Task: estimate the PW91 result for the (11-20) surface of W6Mo in R-3 (6.0 Å film) (remark: doubtful: it includes the strain energy of another functional's geometry).
Answer: specific surface energy 3.74 J m⁻²

Q: What does HSE06@PBE give for the (112̄0) face of ordered In₀.₅Al₀.₅P in P3m1 (10.0-Å-thick slab)?
A: The ionisation energy is 5.86 eV.